H-terminated Si<sub>0.5</sub>Ge<sub>0.5</sub>(100)-(2×1), one H per dimer atom, with added O at 6.5 nm⁻², recoil ejection of SiHO2 from the surface, kick along the outward normal to the group SiHO2 as a whole with ligands that it shared with its neighbours, which has 1 Si-O, 1 O-Ge and 1 O-Si bonds to the surface and whose Si lies 1.21 Å below the highest atom, 1.22 nm² cell at 0 K, one trajectory after a recoil of 16.16 eV by r²SCAN molecular dynamics → restoring force on SiHO<sub>2</sub> at 85.15 fs 0.58 eV/Å, restoring force on SiHO<sub>2</sub> at 104.65 fs 0.21 eV/Å